Computed values

Cs2GeF2Cl4 (I4/mmm) (at 2 GPa) was studied in r2SCAN+D3(BJ), where its ε(0) equals 5.1.

As measured, unstrained MoO3 (Pnma) has a static permittivity of 35 (298 K). beta′-MoO3 (P21/c) ((001) in-plane biaxial strain of -1%) was studied in r2SCAN, where its ε(0) equals 66.8.

MgCu2SiS2Se2 (Fmm2) was studied in r2SCAN, where its ε(0) equals 8.8.

Within r2SCAN, Na2YScSe3S (Pm) is found to have an ε(0) of 14.5.

Within r2SCAN, SrAg6F8 (R-3) (remark: doubtful: it relaxed to a cell whose proportions differ from the given one's by over 8%) is found to have an ε(0) of 10.2.

Within PBEsol, SbAsN6 (R3) (uniaxial strain ε = +1% along [11-20]) (remark: doubtful) is found to have an ε(0) of 15.9.

SrH2PbO2BrCl (Cm) (uniaxial strain ε = +2% along [100]) was studied in r2SCAN, where its ε(0) equals 12.4.

Within r2SCAN, CsYSeTe (R3m) is found to have an ε(0) of 11.8.

Within PBEsol, CsRbCaThSe4 (P2/m) is found to have an ε(0) of 11.3.

AcRhH6 (R-3m) was studied in PBEsol, where its ε(0) equals 22.9.

Within r2SCAN, ordered Ga2Si0.5Ge0.5Te (I-4) (remark: doubtful) is found to have an ε(0) of 15.5.

K2PbSnAs2 (P3m1) was studied in PBEsol (remark: doubtful), where its ε(0) equals 14.7.